Simulation summary

| compound | space group | functional | result |
|---|---|---|---|
| V5Ge | Cmmm | r²SCAN | V 3d PDOS per atom integrated over occupied states 4.0; barycentre of the filled part of the V 3d band referenced to the Fermi energy -1.48 eV; Ge 4s PDOS per atom integrated over occupied states 1.4; barycentre of the filled part of the Ge 4s band referenced to the Fermi energy -9.62 eV; Ge 4p PDOS per atom integrated over occupied states 3.2; barycentre of the filled part of the Ge 4p band referenced to the Fermi energy -3.73 eV |
| La$_2$Ir$_3$PdGa$_4$ | P$\bar{4}$m2, no. 115 | r²SCAN | interband ε$_2$ at 0.5 eV 77; interband ε$_2$ at 0.75 eV 56; interband ε$_2$ at 1 eV 36; interband ε$_2$ at 1.25 eV 25; interband ε$_2$ at 1.5 eV 22; interband ε$_2$ at 2 eV 16 |
| Mn$_2$ScInO$_6$ | R3, no. 146 | r2SCAN+U | absolute value of the nuclear quadrupole coupling constant of indium 95.3 MHz; maximum indium nuclear quadrupole resonance (NQR) frequency 15.9 MHz |
| Cs$_2$BeF$_4$ | Pnma, no. 62 | r²SCAN | average Bader volume of Cs 33.6 Å³; average Bader volume of Be 1.3 Å³; average Bader volume of F 16.3 Å³ |
| LaIrPdGa$_2$ | P4/nmm, no. 129 | r²SCAN | lanthanum electric field gradient (V$_{zz}$) 4.39 ×10²¹ V/m²; asymmetry parameter of the electric field gradient at La 0.00; absolute value of the nuclear quadrupole coupling constant of lanthanum 21.9 MHz; maximum lanthanum nuclear quadrupole resonance (NQR) frequency 4.69 MHz; palladium electric field gradient (V$_{zz}$) 9.94 ×10²¹ V/m²; asymmetry parameter of the electric field gradient at Pd 0.00 |
| Ta$_4$NbIr$_5$ | P4/mmm, no. 123 | r²SCAN | enthalpy of formation -0.6 eV/atom |
| LiH$_2$F$_3$ | Pnma, no. 62 | r2SCAN+rVV10 | E_above_hull 0.0 meV/atom; cohesive energy E$_c$ 3.72 eV/atom; mass density 2.30 g cm⁻³ |
| chalcopyrite MgGeSb$_2$ | - | r2SCAN+rVV10 | absolute value of the nuclear quadrupole coupling constant of germanium 3.48 MHz; maximum germanium nuclear quadrupole resonance (NQR) frequency 0.580 MHz; antimony electric field gradient (V$_{zz}$) -35.3 ×10²¹ V/m²; asymmetry parameter of the electric field gradient at Sb 0.69; absolute value of the nuclear quadrupole coupling constant of antimony 464 MHz; maximum antimony nuclear quadrupole resonance (NQR) frequency 129 MHz |
| C$_{16}$H$_8$Cl$_2$N$_2$O$_2$S$_2$ | P$\bar{1}$, no. 2 | r2SCAN+rVV10 | Pugh's ductility index (B/G) 1.97; longitudinal elastic wave velocity (v$_l$) 4.00 km/s; sound velocity v$_T$ (shear mode) 2.20 km/s; mean sound velocity v$_m$ 2.45 km/s; Debye temperature 326 K; theoretical minimum κ$_L$ 0.93 W m⁻¹ K⁻¹ |
| CsPb$_2$BiBr$_8$ | P2/m, no. 10 | r2SCAN shifted to the HSE06 gap with spin–orbit coupling | calculated excess of the optical onset over the energy gap 0.25 eV; direct absorption onset at α = 10 μm⁻¹ 2.59 eV; linear absorption coefficient (direct transitions, 589 nm) 0.00 per μm; photovoltaic efficiency limit of a 0.5 μm film from direct optical transitions 13.3 % |
| HAsTeO$_5$ | P2$_1$/c, no. 14 | r2SCAN+rVV10 | electron m* (∥ a) 0.68 m₀; electron effective mass along [010] 1.0 m₀; m$_e$* (⊥ ab) 1.2 m₀ |
| BaAg$_2$BS$_4$ | I$\bar{4}$2m, no. 121 | r²SCAN | real part of the dielectric function at 633 nm 2.7; imaginary part of the dielectric function at 633 nm 1.5 |